DFT results

Within MACE-MPA-0 (machine-learned potential), Ga₄Mn (No. 229) (ε_biax = +3.6% in the (001) plane, all other strains zero) is found to have a strain energy of 23.17 meV/atom and a ⟨σ_∥⟩ (tension positive) of 5.224 GPa. Within rev-vdW-DF2, a free-standing 2D crystal of GeSc₂Se₄ (biaxial strain ε_∥ = +1.5%) is found to have a strain energy of 3.344 meV/atom and an average in-plane stress (tensile positive) of 1.973 N/m. NbTaP₂ (No. 44) ([100] axis strained uniaxially by -0.5%) was studied in r2SCAN, where its strain energy equals 0.299 meV/atom and its uniaxial stress σ (positive in tension) equals -1.158 GPa. Within MACE-MPA-0+D3(BJ) (machine-learned potential), Mg₂PBr (No. 187) (shear strain of +1.5% between the [11̄00] and [112̄0] directions) is found to have a strain energy of -0.011 meV/atom and a shear component of the stress tensor of -0.011 GPa. Within PET-OMat-S+D3(BJ) (machine-learned potential), olivine-type Al₂MgS₄ (ε_biax = +2.25% in the (010) plane, all other strains zero) is found to have a strain energy of 10.06 meV/atom and a ⟨σ_∥⟩ (tension positive) of 3.639 GPa. Within r2SCAN+D3(BJ), cubic perovskite TiSrO₃ (+3% strain along the [001] axis, no transverse cell relaxation) is found to have a strain energy of 10.88 meV/atom and a uniaxial stress σ (positive in tension) of 9.331 GPa. TiV2W3N6 (Imm2) (+1.5% uniaxial strain along [001]) was studied in MACE-MPA-0 (machine-learned potential), where its strain energy equals 2.948 meV/atom and its uniaxial stress σ (positive in tension) equals 6.505 GPa. Within PBEsol, Al₂GaAs₃ (No. 156) (ε_biax = +1.5% in the (0001) plane, all other strains zero) is found to have a strain energy of 5.486 meV/atom and a ⟨σ_∥⟩ (tension positive) of 2.489 GPa. Within rev-vdW-DF2, alpha-SnSe ([100] axis strained uniaxially by +0.5%) is found to have a strain energy of 0.104 meV/atom and a uniaxial stress σ (positive in tension) of 0.271 GPa. TiHf₂GeO₈ (No. 3) (+1.5% strain along the [001] axis, no transverse cell relaxation) was studied in r2SCAN, where its strain energy equals 1.683 meV/atom and its uniaxial stress σ (positive in tension) equals 3.342 GPa. AlGaP₂ (No. 156) (ε_biax = +2.4% in the (112̄0) plane, all other strains zero) was studied in SevenNet-l3i5 (machine-learned potential), where its strain energy equals 13.59 meV/atom and its ⟨σ_∥⟩ (tension positive) equals 4.124 GPa. GeSi₁₅ (No. 38) ((010) in-plane biaxial strain of -2.4%) was studied in PBEsol, where its strain energy equals 14.97 meV/atom and its ⟨σ_∥⟩ (tension positive) equals -4.772 GPa. Within GFN1-xTB (tight binding), cubic BAs ((001) in-plane biaxial strain of -2.4%) is found to have a strain energy of 16.17 meV/atom and a ⟨σ_∥⟩ (tension positive) of -8.576 GPa. Al3PAsSb (P3m1) (+0.75% shear strain between [0001] and [11-20]) was studied in PBEsol, where its strain energy equals 0.132 meV/atom and its shear component of the stress tensor equals 0.236 GPa. InAlN2 (P3m1) (-1% biaxial strain in the (10-10) plane) was studied in PET-MAD-S 1.6 (machine-learned potential), where its strain energy equals 2.657 meV/atom and its ⟨σ_∥⟩ (tension positive) equals -3.373 GPa. NiCoSi₄ (No. 12) (ε_biax = +3% in the (001) plane, all other strains zero) was studied in GFN1-xTB (tight binding), where its strain energy equals 20.11 meV/atom and its ⟨σ_∥⟩ (tension positive) equals 6.644 GPa.